Within ωB97M-V//ωB97X-D3(BJ), dissociative electron attachment to gas-phase CoCl₂(AsH₃) producing CoCl₂⁻ and AsH₃ (remark: not checked against measurements) is found to have a thermodynamic threshold energy at 0 K of -2.04 eV. A recoiling Ge atom in SiGe in F4̄3m, No. 216 ([-0.2 -1 -0.57] recoil in a 144-atom cell at 0 K, 4-fold Si coordination, launched 29° from the vector to a bonded neighbour, initial line of flight passing 1.2 Å from the Si atom 2.1 Å ahead) was studied in r2SCAN molecular dynamics, where its maximum excursion d_max of the primary knock-on atom (PKA) following a recoil of 6.91 eV equals 1.50 Å, its maximum excursion d_max of the primary knock-on atom (PKA) following a recoil of 8.29 eV equals 1.78 Å, its maximum excursion d_max of the primary knock-on atom (PKA) following a recoil of 9.95 eV equals 2.08 Å, its maximum excursion d_max of the primary knock-on atom (PKA) following a recoil of 11.9 eV equals 2.38 Å, its maximum excursion d_max of the primary knock-on atom (PKA) following a recoil of 14.3 eV equals 2.78 Å and its maximum excursion d_max of the primary knock-on atom (PKA) following a recoil of 17.2 eV equals 3.18 Å. the first transition state in the aqueous cleavage of the Si-F bond of Si(OSiH3)3-F (a cluster model of fluorinated SiO2) by water (helped by F⁻) (3 further explicit waters, etchant at 1 mol/L, associative path; at this point: Si-O forms) was studied in ωB97M-V/SMD//B3LYP-D4, where its Si(central)–F(leaving) Wiberg index equals 0.56, its central Si atomic charge (IAO) equals 1.95 e, its partial charge on the leaving fluorine from intrinsic atomic orbital analysis equals -0.61 e and its Wiberg bond index of the forming Si–O bond equals 0.20. Within HSE06, the B-vacancy pair (B(Ga)–v(Ga)) in GaN (spin state with total moment 1 μB for defect charge +2 and 0 μB for defect charge +1, metastable form of the defect at charge +1) (remark: the same atoms are lower as another defect; the spin is unsure; may be a broken-symmetry spin state; such energies were too low in their lab check) is found to have an Eem for electron capture at q = +2 (vertical, if radiative) of 2.04 eV and a vertical valence-band-to-defect transition energy, initial charge +2 of 1.17 eV. The reaction BH3(g) → BH2* + H* (dissociative adsorption) at the two atoms of one dimer (bare Si and bare Si) on clean Si(001)-2×1 with one As atom just underneath the site (surface supercell of 2.36 nm²) was studied in rev-vdW-DF2//r2SCAN+rVV10 (remark: r2SCAN+rVV10 missed its lab check on barriers), where its activation energy from the adsorbed state equals 0.08 eV, its ΔE‡ measured from the infinitely separated reactants equals -1.68 eV and its reverse reaction barrier equals 0.06 eV. gaseous BMe(OtBu)⁺ (singlet, cation of: (tert-butoxo)(methyl)boron) was studied in ωB97X-D3(BJ), where its Hirshfeld partial charge on boron equals 0.48 e, its total Hirshfeld charge of the methyl group equals 0.18 e and its Hirshfeld charge of the tert-butoxy group equals 0.34 e. the dissociation step *Al(C₂H₅)₂ → *Al(C₂H₅) + *C₂H₅ on the (110) facet of IrAl terminated by both Al and Ir was studied in RPBE//rev-vdW-DF2 (remark: this method puts whole depositions too far uphill), where its reaction energy with each species adsorbed separately equals -0.53 eV. A C atom (bonded to 3 H and C; one of 2 alike) of intact adsorbed Ru(EtCp)2 on bare amorphous InGaZnO₄ substrate (coverage 0.86 × 10¹⁴ cm⁻²) was studied in HSE06 ΔSCF on r2SCAN+rVV10 geometries (remark: its lab check passed, but had no case like this; one small patch, and a learned potential made the glass; a bond of the surface opens), where its EB(C 1s) (adsorbate-free surface E_vac = 0, calibrated to one experimental line) equals 291.03 eV. Within HSE06, a Sb atom occupying a Si lattice site (Sb(Si)) in beta-Si₃N₄ in P6₃/m, No. 176 (charge 0, spin 1/2, about Cs symmetry, nucleus: Si with 4 N at 1.71 to 1.74 Å, 5.89 Å from the atom with the most spin, mean of 2 alike) (remark: this charge is never the stable one; the isotropic part lacks core polarization) is found to have a ²⁹Si principal hyperfine coupling constant (smallest in magnitude) of -6.95 MHz, a ²⁹Si principal hyperfine coupling constant (intermediate in magnitude) of -6.98 MHz and a largest-magnitude principal value of the ²⁹Si hyperfine tensor of -8.46 MHz. Within harmonic transition-state theory on r2SCAN+rVV10//rev-vdW-DF2, SiH(ads) → H(ads) + Si(ads) on Mo(110) with 14.3 Si atoms per nm² preadsorbed (A = 1.12 nm²) (remark: the same calculation in rev-vdW-DF2 missed its lab check on clean surfaces' barriers; the surface itself rearranges; the layer rearranges into a higher form than its reference, and a lower one may exist) is found to have a common logarithm of the rate constant of the back reaction in s⁻¹ per site, at 300 °C and unit coverages of 7.1. Within r2SCAN-D4/SMD//B3LYP-D4, the aqueous-phase indium–phosphorus bond oxidation of In(OH)₂(H₂O)-PH₂ (a model cluster for InP) with H₂O₂ as the oxidizing agent and H₃O⁺ present (3 more explicit waters, c(etchant) = 1 mol/L, etchant preassembled, oxidation in multiple steps) (remark: this method missed its lab check; the change with temperature is unreliable; the metal has fewer neighbors than in many solids, so may react far more easily than its film; the metal may hold too few waters; ωB97M-V's barriers on metals are below measured ones) is found to have a per-bond log10 TST rate (rate in s⁻¹) for 1 M preassociated etchant at T = 80 °C of 3.3. a single Cu adatom on two layers of pseudomorphic Cu on Rh(111) was studied in transition-state theory on r2SCAN+rVV10 with PBEsol's prefactor (remark: not checked against measurements; the program warned about an electronic state; the slab's magnetism may be an artefact; the added element's arrangement is assumed; only a scale, as the barrier is under 3 kT), where its adatom hop rate per path along the easy diffusion direction at 25 °C equals 2.8e+11 s⁻¹, its adatom hop rate per path along the easy diffusion direction at 100 °C equals 4.2e+11 s⁻¹, its adatom hop rate per path along the easy diffusion direction at 250 °C equals 6.7e+11 s⁻¹ and its adatom hop rate per path along the easy diffusion direction at 400 °C equals 8.7e+11 s⁻¹. Within r2SCAN, the Ga–vacancy pair moving on the Cu sublattice in Cu (path: the lowest for long-range travel) (remark: a rival form or path lies close; the same calculation in PBEsol missed its lab check) is found to have a lowest eigenvalue of the saddle-point elastic dipole tensor relative to the orientation-averaged ground state (positive for lattice expansion) of -0.5 eV, an intermediate principal value of the saddle-point elastic dipole tensor relative to the orientation-averaged ground state (positive = expansive) of 0.1 eV and a highest principal value of the activation elastic dipole tensor (saddle point minus orientation-averaged ground state, positive for expansion) of 5.7 eV. the aqueous equilibrium [HfF3(OH)(H2O)2] ⇌ [HfF3(OH)2(H2O)]⁻ + H⁺ was studied in ωB97M-V/SMD//B3LYP-D4 with 12 explicit outer waters (remark: this method missed its lab check; the method's mean absolute error on like measurements is 1.6 log units), where its pKa (25 °C) equals 6.8 and its ΔG°_rxn(25 °C) equals 39.1 kJ/mol. Within PBEsol ΔSCF on r2SCAN+rVV10 geometries, a C atom (in CHO; bonded to H and O, and to Co of the surface) of reacted HCOOH (split into OH (on Si) and CHO (on Co and Si)) on bare CoSi2(111), ending in a Si-Co-Si trilayer (coverage 0.91 per nm²) (remark: not checked against measurements; other products may be lower) is found to have a C 1s binding energy shift vs. gaseous HCOOH (reference C bonded to H and 2 O) after adding the work function of the surface without the adsorbate of -5.42 eV. An In atom (neighbours O at 2.09, 2.11, 2.13 and 2.13 Å; nearest metal Ga at 3.39 Å; 2.12 Å from the defect) at an O vacancy (charge +1; the missing O was bonded to 3 In; nearest metals In at 2.1 Å, In at 2.1 Å, In at 2.1 Å, Ga at 3.5 Å and In at 3.8 Å) in amorphous indium gallium zinc oxide with an atomic ratio of In:Ga:Zn = 3:1:1 was studied in r2SCAN (remark: a learned potential made the glass; this form is never the stable one in HSE06), where its local s spin magnetization inside the PAW sphere equals 0.018 electrons, its p-orbital spin population in the atom's PAW sphere equals 0.018 electrons and its l = 2 spin population in the atom's PAW augmentation sphere equals 0.008 electrons. Within PBEsol on r2SCAN geometries, Y on Ta's site in amorphous TaN (mean over sites) (remark: not checked against measurements; a learned potential made the glass) is found to have a ΔE_sub, reference: bulk Y, bulk Ta of -0.41 eV. W(110) with 25% of its top-layer atoms replaced by Zn was studied in PBEsol (remark: the added element's arrangement is assumed), where its electron work function equals 4.78 eV. solid Zr(C7H7)2Cl2 (C7H7 has SMILES C=Cc1cc[cH-]c1) (C2/c molecular crystal with 2 formula units in the primitive unit cell) was studied in rev-vdW-DF2, where its mass per unit volume equals 1.729 g/cm3, its unique-axis cell parameter equals 6.593 Å and its wavenumber of the softest optical mode at Γ equals 19 cm⁻¹. Within r2SCAN+rVV10, the reaction GeH3SiH3(g) → GeH2SiH3* + H* (dissociative adsorption) at two neighbouring rebonded atoms at a step's foot (bare Si and bare Si) on Si(001)-(2×1) with SB steps having rebonded edges and H passivation away from the reaction site (surface supercell of 4.73 nm²) (remark: this method missed its lab check on barriers) is found to have an activation energy from the adsorbed state of 0.01 eV, a ΔE‡ measured from the infinitely separated reactants of -0.43 eV, a reverse reaction barrier of 2.29 eV and an energetic span of the reaction path (largest rise from any state to a later one) of 0.01 eV. dimer opening by HF₂⁻ in water at the Si-Si bond of Si(OH)-Si (silicon cluster model: Si9 cage from Si(100), H-terminated) (3 additional explicit H₂O, etchant at 1 mol L⁻¹, associative reaction path) was studied in ωB97M-V/SMD//B3LYP-D4 (remark: this method missed its lab check; the change with temperature is unreliable), where its activation free energy at 80 °C (largest rise from the reactants or any earlier minimum) equals 61.2 kJ/mol and its common logarithm of the transition-state theory (TST) rate per bond per second in 1 molar etchant at 80 °C equals 3.8. SiI₂OCH(CH₃)₂(ads) → CH₃CH(CH₃)O(ads) + SiI₂(ads) on C49-TiSi₂(021) (Si termination, a < c < b) was studied in rev-vdW-DF2 (remark: not checked against measurements; an adsorbate has partly split), where its reaction energy with each species adsorbed separately equals -0.62 eV. Gd-substituted wurtzite GaN (4.17% cation-site substitution) (zero stress, single Ga₄₆Gd₂N₄₈ SQS, monodomain state) was studied in r2SCAN+rVV10, where its frozen-ion piezoelectric constant e33 equals -0.88 C m⁻², its e33 (internal-strain contribution) equals 1.76 C m⁻² and its elastic constant C33 without internal-strain relaxation equals 443 GPa. Within r2SCAN, an O atom (bonded to 1 In and 2 Ga at 1.85 to 2.17 Å) in amorphous indium gallium zinc oxide with an atomic ratio of In:Ga:Zn = 1:3:2 (pristine, quenched model 1) (remark: such values missed their lab check; a learned potential made the glass) is found to have a ¹⁷O QCC (C_Q) of 5.06 MHz and a ηQ of 0.45. Within PBEsol on r2SCAN geometries, an extra In atom in borosilicate glass with four B to 15 Si (charge +3, Fermi level at mid-gap, mean over cells' lowest sites) (remark: not checked against measurements; the glass is a bond-switching model) is found to have a heat of solution relative to bulk In of 7.41 eV and a solution energy relative to a free In atom of 4.69 eV. the formation of the GeFBr₂⁺/F⁻ ion pair in electron collisions with free GeF₂Br₂ molecules was studied in B2GP-PLYP-D3(BJ)//ωB97X-D3(BJ) (remark: not checked against measurements), where its thermodynamic threshold energy at 0 K equals 10.20 eV. A Zn atom (bonded to 4 O; 3.17 Å from the defect) at an O vacancy holding one H (charge +1; as H on metal; the missing O was bonded to 1 In and 2 Ga; nearest metals Ga at 1.8 Å, In at 2.0 Å, Ga at 2.7 Å, Zn at 3.2 Å and In at 3.3 Å) in amorphous indium gallium zinc oxide with an atomic ratio of In:Ga:Zn = 2:1:1 was studied in r2SCAN (remark: not checked against measurements; a learned potential made the glass; without the cell's charged background, about 0.2 eV higher per unit of positive charge; with the core hole its sign may differ), where its initial-state contribution to the Zn 1s binding energy shift from the average over Zn atoms in the defect-free film equals 0.17 eV and its defect-induced initial-state shift in the Zn 1s binding energy of the same atom equals -0.03 eV. Within optB88-vdW//rev-vdW-DF2, CCHO* dissociation to CCO* + H* at the (101̄5) surface of ruthenium (remark: not checked against measurements) is found to have a reaction energy with each species adsorbed separately of 0.14 eV. Within ωB97M-V//ωB97X-D3(BJ), the Ta(GeH₃)Cl₃⁻ + Cl dissociation channel of isolated Ta(GeH₃)Cl₄⁻ (remark: not checked against measurements) is found to have a D(0 K) of 4.20 eV. Within r2SCAN, wurtzite-structure AlN containing 16.7 at.% calcium and 16.7 at.% hafnium relative to total cations ((0001) layer biaxially strained by +1%, one quasi-random Al₃₂Ca₈Hf₈N₄₈ structure, one polar domain) (remark: the same calculation in r2SCAN+rVV10 missed its lab check) is found to have a clamped-film piezoelectric coefficient d33,f along the film normal of 8.91 pm/V. An O atom (bonded to C; accepting 2 H bonds from O) of intact adsorbed CF3COOH on hydroxylated α-Al2O3(0001), with 15.3 bridging OH per nm² (coverage 0.73 per nm²) was studied in HSE06 ΔSCF on r2SCAN+rVV10 geometries (remark: not checked against measurements; partly dissociated, with a bond stretched by over 18%), where its O 1s XPS chemical shift referenced to the O atom bonded to C in the free CF₃COOH molecule equals -2.84 eV. O adatom (on Se face) on free-standing Janus 2H-MoSSe monolayer was studied in HSE06, where its equilibrium charge state at midgap equals 0.00 e and its sole stable charge state equals 0.00 e.